r2SCAN predicts that the (111) surface of Mg2Si (Fm-3m) (7.3 Å film) has an ionization potential of 3.48 eV.

HSE06 predicts that a neutral Ti vacancy (site 5 of 5) in Ti4Ir3 (P-1) (28-atom cell) has a density of states within about 0.4 eV of the Fermi level of 0.550 states/eV per atom.